Calculated properties

When the transition state in the aqueous cleavage of the Ge-Ge bond of Ge(GeH3)2(OH)-GeH3 (a cluster model of germanium) by acid hydrolysis with H3O⁺ (3 further explicit waters, etchant at 1 mol/L, direct path with no adduct; at this point: Ge-O forms, Ge-Ge breaks and H transfer) is calculated with ωB97M-V/SMD//B3LYP-D4, the Ge-Ge Wiberg bond order (bond to the leaving group) is 0.09, the intrinsic atomic orbital charge on the central Ge is 0.82 e, the intrinsic atomic orbital charge on the leaving Ge is -0.33 e and the Ge-O Wiberg bond order (forming bond) is 0.62.
We ran HSE06 hybrid DFT on the boron-nitrogen pair (B_Al–N_i) in wurtzite aluminum nitride (charge +1, spin 1, about Cs symmetry, nucleus: B with 4 N at 1.61 to 1.63 Å, part of the defect, 1.62 Å from the atom with the most spin) (remark: the ground state is unsure) and found that its quadrupole coupling eQVzz/h of ¹¹B is 1.22 MHz, its field-gradient asymmetry η is 0.32, its net spin on the atom (in its Voronoi cell) is 0.052 electrons, its net s spin on the atom (in its PAW sphere) is 0.006 electrons and its net p spin on the atom (in its PAW sphere) is 0.035 electrons.
When the reaction Ta((CH3)3CN)(N(CH3)2)2* → Ta((CH3)3CN)(N(CH3)2)* + N(CH3)2* on N-terminated ε-TaN(10-11) is calculated with rev-vdW-DF2 (remark: this method missed its lab check), the activation barrier from the adsorbed reactant is 0.95 eV.
We ran optB88-vdW//rev-vdW-DF2 on SiH3CH3(ads) → SiH2CH3(ads) + H(ads) on Si-terminated CoSi2(111), PF3-precovered at 1.8 nm⁻² (in-plane cell area 1.12 nm²) (remark: not checked against measurements) and found that its reaction energy (each species adsorbed separately) is -0.55 eV.
When the gas-phase dissociative ionization e⁻ + InBr3(OMe2) → InBr2(OMe2) + Br⁺ + 2 e⁻ is calculated with CCSD(T)//ωB97X-D3(BJ) (remark: not checked against measurements), the thermochemical threshold energy at 0 K is 15.12 eV.
We ran r2SCAN meta-GGA on a Zn atom (bonded to 4 O; 3.44 Å from the defect) at an O vacancy (charge +2; the missing O was bonded to 2 In and 1 Zn; nearest metals In at 2.1 Å, Zn at 2.2 Å, In at 2.3 Å, Zn at 2.6 Å and Zn at 3.2 Å) in amorphous In-Zn oxide (In:Zn = 1:2) (remark: such values missed their lab check; a learned potential made the glass) and found that its quadrupole coupling C_Q of ⁶⁷Zn is 23.3 MHz and its field-gradient asymmetry η is 0.49.
When HfO2:(Ca,Mo) in the polar Pca2₁ phase, on 3.12% and 3.12% of cation sites respectively (cell relaxed to zero stress, single Hf30CaMoO64 SQS, all units switched together via the tetragonal structure) is calculated with DFT-LDA (remark: not checked against measurements), the switching barrier is 59.0 meV per formula unit, the energy of the reversed state relative to the start, with the dopants left in place is -3.1 meV per formula unit and the spontaneous polarization (half the charge switched along c) is 56.6 μC/cm².
When Ge at the (11-21)[1-100] symmetric tilt grain boundary of hcp Ru (solute swapped for a Ru atom 3.2 Å from the plane of the boundary, one per 0.84 nm² of boundary area) is calculated with r2SCAN meta-GGA (remark: this method missed its lab check), the segregation energy from a substitutional site in bulk Ru (negative if bound) is -0.07 eV.